AgCuRb2Se4Zn2 in C2/m, no. 12 by PET-MAD-S 1.6 (machine-learned potential) -> θ_D from the mean sound velocity 141.7 K
BeS2Zn in Cm, no. 8 by DFT (PBEsol) -> θ_D from the mean sound velocity 479.3 K
P2Rb4Zn in R-3m, no. 166 by HSE06 hybrid DFT -> θ_D from the mean sound velocity 157.0 K
H6LaRh in R-3m, no. 166 by DFT (PBEsol) -> θ_D from the mean sound velocity 457.5 K